Computed values

* periclase (MgO), point defect P(Mg), charge state +1, free-carrier scattering neglected, defect concentration 1 × 10²⁰ cm⁻³: r2SCAN + T-matrix and Boltzmann transport (remark: this method missed its lab check on dopants that give free carriers; the defect's scattering is probably a little low) average phonon-defect scattering rate at 2 THz 0.74 ns⁻¹, average phonon-defect scattering rate at 3 THz 3.8 ns⁻¹, average phonon-defect scattering rate at 4 THz 13 ns⁻¹, average phonon-defect scattering rate at 6 THz 120 ns⁻¹, average phonon-defect scattering rate at 8 THz 150 ns⁻¹, average phonon-defect scattering rate at 12 THz 180 ns⁻¹
* 4H-SiC, silicon vacancies, polytype 4H, cubic (k) Si site, charge state +2, N_def = 1E20 cm^-3, carrier scattering of phonons omitted: HSE06 (partly with r2SCAN force constants) + T-matrix and Boltzmann transport (remark: the same calculation in r2SCAN missed its lab check on dopants that give free carriers; the defect's scattering is probably a little low; the change in the bonds probably reaches beyond the atoms calculated; rough, as its electronic state depends on the k-points; a lower structure may have been missed; this charge state may not be the stable one) average phonon-defect scattering rate at 2 THz 1.9 ns⁻¹, average phonon-defect scattering rate at 3 THz 10 ns⁻¹, average phonon-defect scattering rate at 4 THz 36 ns⁻¹, average phonon-defect scattering rate at 6 THz 200 ns⁻¹, average phonon-defect scattering rate at 8 THz 270 ns⁻¹, average phonon-defect scattering rate at 12 THz 160 ns⁻¹
* zinc-blende GaP (No. 216), point defect La(Ga), defect conc. 1E20/cm³, charge 0: r2SCAN + T-matrix and Boltzmann transport (remark: this method missed its lab check; rough, as an atom is too loosely held to be harmonic) average phonon-defect scattering rate at 0.5 THz 0.33 ns⁻¹, average phonon-defect scattering rate at 1 THz 360 ns⁻¹, average phonon-defect scattering rate at 1.5 THz 24 ns⁻¹, average phonon-defect scattering rate at 2 THz 38 ns⁻¹, average phonon-defect scattering rate at 3 THz 79 ns⁻¹
* wurtzite AlN (P63mc), Sb on Al's site, neutral, 1e20 defects/cm³: PBEsol (partly with r2SCAN force constants) + T-matrix and Boltzmann transport (remark: the same calculation in r2SCAN missed its lab check) average phonon-defect scattering rate at 2 THz 49 ns⁻¹, average phonon-defect scattering rate at 3 THz 150 ns⁻¹, average phonon-defect scattering rate at 4 THz 190 ns⁻¹, average phonon-defect scattering rate at 6 THz 100 ns⁻¹, average phonon-defect scattering rate at 8 THz 120 ns⁻¹, average phonon-defect scattering rate at 12 THz 120 ns⁻¹